{"compound": "orthorhombic La2Ga3Si", "space_group": "Fmmm", "method": "DFT-r2SCAN", "volume-specific absorption cross-section σ_abs/V of a small sphere in H₂O (400–700 nm) [μm²/μm³]": 14, "volume-specific absorption cross-section σ_abs/V of a small sphere in H₂O (700–1350 nm) [μm²/μm³]": 3.3}
{"compound": "tetragonal Sr2Pd4Zn3Al", "space_group": "P-4m2", "method": "DFT-r2SCAN", "volume-specific absorption cross-section σ_abs/V of a small sphere in H₂O (400–700 nm) [μm²/μm³]": 30, "volume-specific absorption cross-section σ_abs/V of a small sphere in H₂O (700–1350 nm) [μm²/μm³]": 4.5}
{"compound": "tetragonal Ag2AlSn", "space_group": "P4/mmm", "method": "DFT-r2SCAN", "volume-specific absorption cross-section σ_abs/V of a small sphere in H₂O (400–700 nm) [μm²/μm³]": 8.0, "volume-specific absorption cross-section σ_abs/V of a small sphere in H₂O (700–1350 nm) [μm²/μm³]": 2.5}
{"compound": "monoclinic Ta2Te3", "space_group": "P2_1/m", "method": "r2SCAN+rVV10", "volume-specific absorption cross-section σ_abs/V of a small sphere in H₂O (400–700 nm) [μm²/μm³]": 10, "volume-specific absorption cross-section σ_abs/V of a small sphere in H₂O (700–1350 nm) [μm²/μm³]": 4.5}
{"compound": "AgTe2", "space_group": "P63/mmc", "method": "r2SCAN+rVV10", "volume-specific absorption cross-section σ_abs/V of a small sphere in H₂O (400–700 nm) [μm²/μm³]": 23, "volume-specific absorption cross-section σ_abs/V of a small sphere in H₂O (700–1350 nm) [μm²/μm³]": 12}
{"compound": "orthorhombic CaMg4Cu", "space_group": "Pmma", "method": "DFT-r2SCAN", "volume-specific absorption cross-section σ_abs/V of a small sphere in H₂O (400–700 nm) [μm²/μm³]": 15, "volume-specific absorption cross-section σ_abs/V of a small sphere in H₂O (700–1350 nm) [μm²/μm³]": 3.4}
{"compound": "Ti3PO2", "space_group": "P-3m1", "method": "DFT-r2SCAN", "volume-specific absorption cross-section σ_abs/V of a small sphere in H₂O (400–700 nm) [μm²/μm³]": 27, "volume-specific absorption cross-section σ_abs/V of a small sphere in H₂O (700–1350 nm) [μm²/μm³]": 3.7}
{"compound": "orthorhombic YMgCu10", "space_group": "Pmmm", "method": "DFT-r2SCAN", "volume-specific absorption cross-section σ_abs/V of a small sphere in H₂O (400–700 nm) [μm²/μm³]": 23, "volume-specific absorption cross-section σ_abs/V of a small sphere in H₂O (700–1350 nm) [μm²/μm³]": 2.7}
{"compound": "tetragonal LiRaPo2", "space_group": "P4/nmm", "method": "r2SCAN+rVV10", "volume-specific absorption cross-section σ_abs/V of a small sphere in H₂O (400–700 nm) [μm²/μm³]": 7.6, "volume-specific absorption cross-section σ_abs/V of a small sphere in H₂O (700–1350 nm) [μm²/μm³]": 25}
{"compound": "tetragonal LaPdIn5", "space_group": "P4/mmm", "method": "DFT-r2SCAN", "volume-specific absorption cross-section σ_abs/V of a small sphere in H₂O (400–700 nm) [μm²/μm³]": 16, "volume-specific absorption cross-section σ_abs/V of a small sphere in H₂O (700–1350 nm) [μm²/μm³]": 4.2}
{"compound": "CaGa4", "space_group": "C2/m", "method": "DFT-r2SCAN", "volume-specific absorption cross-section σ_abs/V of a small sphere in H₂O (400–700 nm) [μm²/μm³]": 8.8, "volume-specific absorption cross-section σ_abs/V of a small sphere in H₂O (700–1350 nm) [μm²/μm³]": 3.6}
{"compound": "MgPt6Al5", "space_group": "C2/m", "method": "DFT-r2SCAN", "volume-specific absorption cross-section σ_abs/V of a small sphere in H₂O (400–700 nm) [μm²/μm³]": 20, "volume-specific absorption cross-section σ_abs/V of a small sphere in H₂O (700–1350 nm) [μm²/μm³]": 5.9}
{"compound": "tetragonal LaMg2AuGe", "space_group": "I4mm", "method": "DFT-r2SCAN", "volume-specific absorption cross-section σ_abs/V of a small sphere in H₂O (400–700 nm) [μm²/μm³]": 16, "volume-specific absorption cross-section σ_abs/V of a small sphere in H₂O (700–1350 nm) [μm²/μm³]": 4.4}
{"compound": "rhombohedral Y2MgCu9", "space_group": "R-3m", "method": "DFT-r2SCAN", "volume-specific absorption cross-section σ_abs/V of a small sphere in H₂O (400–700 nm) [μm²/μm³]": 21, "volume-specific absorption cross-section σ_abs/V of a small sphere in H₂O (700–1350 nm) [μm²/μm³]": 3.8}
{"compound": "monoclinic HfMoSb4", "space_group": "Cm", "method": "DFT-r2SCAN", "volume-specific absorption cross-section σ_abs/V of a small sphere in H₂O (400–700 nm) [μm²/μm³]": 8.5, "volume-specific absorption cross-section σ_abs/V of a small sphere in H₂O (700–1350 nm) [μm²/μm³]": 2.7}
{"compound": "tetragonal Hf2RhZn", "space_group": "P4/mmm", "method": "DFT-r2SCAN", "volume-specific absorption cross-section σ_abs/V of a small sphere in H₂O (400–700 nm) [μm²/μm³]": 17, "volume-specific absorption cross-section σ_abs/V of a small sphere in H₂O (700–1350 nm) [μm²/μm³]": 5.7}
{"compound": "antifluorite Rh2As", "method": "DFT-r2SCAN", "volume-specific absorption cross-section σ_abs/V of a small sphere in H₂O (400–700 nm) [μm²/μm³]": 18, "volume-specific absorption cross-section σ_abs/V of a small sphere in H₂O (700–1350 nm) [μm²/μm³]": 7.9}
{"compound": "rhombohedral V2W3Cr2", "space_group": "R-3m", "method": "DFT-r2SCAN", "volume-specific absorption cross-section σ_abs/V of a small sphere in H₂O (400–700 nm) [μm²/μm³]": 9.8, "volume-specific absorption cross-section σ_abs/V of a small sphere in H₂O (700–1350 nm) [μm²/μm³]": 3.8}
{"compound": "orthorhombic Pd2InBi", "space_group": "Pbcm", "method": "DFT-r2SCAN", "volume-specific absorption cross-section σ_abs/V of a small sphere in H₂O (400–700 nm) [μm²/μm³]": 19, "volume-specific absorption cross-section σ_abs/V of a small sphere in H₂O (700–1350 nm) [μm²/μm³]": 3.8}
{"compound": "orthorhombic Y4IrCu3", "space_group": "Pmm2", "method": "DFT-r2SCAN", "volume-specific absorption cross-section σ_abs/V of a small sphere in H₂O (400–700 nm) [μm²/μm³]": 23, "volume-specific absorption cross-section σ_abs/V of a small sphere in H₂O (700–1350 nm) [μm²/μm³]": 5.8}
{"compound": "Sr3Tl2Pb", "space_group": "Cmmm", "method": "DFT-r2SCAN", "volume-specific absorption cross-section σ_abs/V of a small sphere in H₂O (400–700 nm) [μm²/μm³]": 34, "volume-specific absorption cross-section σ_abs/V of a small sphere in H₂O (700–1350 nm) [μm²/μm³]": 4.6}
{"compound": "hexagonal LiMgTl", "space_group": "P6_3/mmc", "method": "DFT-r2SCAN", "volume-specific absorption cross-section σ_abs/V of a small sphere in H₂O (400–700 nm) [μm²/μm³]": 16, "volume-specific absorption cross-section σ_abs/V of a small sphere in H₂O (700–1350 nm) [μm²/μm³]": 2.5}
{"compound": "Mg2Pd9As", "space_group": "P4/mmm", "method": "DFT-r2SCAN", "volume-specific absorption cross-section σ_abs/V of a small sphere in H₂O (400–700 nm) [μm²/μm³]": 14, "volume-specific absorption cross-section σ_abs/V of a small sphere in H₂O (700–1350 nm) [μm²/μm³]": 4.3}
{"compound": "L12 Pd3Pt", "method": "DFT-r2SCAN", "volume-specific absorption cross-section σ_abs/V of a small sphere in H₂O (400–700 nm) [μm²/μm³]": 13, "volume-specific absorption cross-section σ_abs/V of a small sphere in H₂O (700–1350 nm) [μm²/μm³]": 2.5}
{"compound": "tetragonal Ca2Cu3GaAl4", "space_group": "P-4m2", "method": "DFT-r2SCAN", "volume-specific absorption cross-section σ_abs/V of a small sphere in H₂O (400–700 nm) [μm²/μm³]": 22, "volume-specific absorption cross-section σ_abs/V of a small sphere in H₂O (700–1350 nm) [μm²/μm³]": 5.0}
{"compound": "ZrTiSbP", "space_group": "P-6m2", "method": "DFT-r2SCAN", "volume-specific absorption cross-section σ_abs/V of a small sphere in H₂O (400–700 nm) [μm²/μm³]": 12, "volume-specific absorption cross-section σ_abs/V of a small sphere in H₂O (700–1350 nm) [μm²/μm³]": 5.7}
{"compound": "orthorhombic Ti2Pd6Cu", "space_group": "Fmmm", "method": "DFT-r2SCAN", "volume-specific absorption cross-section σ_abs/V of a small sphere in H₂O (400–700 nm) [μm²/μm³]": 10, "volume-specific absorption cross-section σ_abs/V of a small sphere in H₂O (700–1350 nm) [μm²/μm³]": 3.8}
{"compound": "orthorhombic Pd6Pt5Sn", "space_group": "Cmmm", "method": "DFT-r2SCAN", "volume-specific absorption cross-section σ_abs/V of a small sphere in H₂O (400–700 nm) [μm²/μm³]": 15, "volume-specific absorption cross-section σ_abs/V of a small sphere in H₂O (700–1350 nm) [μm²/μm³]": 2.9}
{"compound": "FeNiIrZn", "space_group": "I-4m2", "method": "DFT-r2SCAN", "volume-specific absorption cross-section σ_abs/V of a small sphere in H₂O (400–700 nm) [μm²/μm³]": 11, "volume-specific absorption cross-section σ_abs/V of a small sphere in H₂O (700–1350 nm) [μm²/μm³]": 4.6}
{"compound": "orthorhombic Sr6Ag2Ga", "space_group": "Fmmm", "method": "DFT-r2SCAN", "volume-specific absorption cross-section σ_abs/V of a small sphere in H₂O (400–700 nm) [μm²/μm³]": 52, "volume-specific absorption cross-section σ_abs/V of a small sphere in H₂O (700–1350 nm) [μm²/μm³]": 7.6}
{"compound": "tetragonal CrZn2Ga", "space_group": "P4/mmm", "method": "DFT-r2SCAN", "volume-specific absorption cross-section σ_abs/V of a small sphere in H₂O (400–700 nm) [μm²/μm³]": 9.7, "volume-specific absorption cross-section σ_abs/V of a small sphere in H₂O (700–1350 nm) [μm²/μm³]": 4.4}
{"compound": "tetragonal MgGa2Bi", "space_group": "P4/mmm", "method": "DFT-r2SCAN", "volume-specific absorption cross-section σ_abs/V of a small sphere in H₂O (400–700 nm) [μm²/μm³]": 7.5, "volume-specific absorption cross-section σ_abs/V of a small sphere in H₂O (700–1350 nm) [μm²/μm³]": 2.6}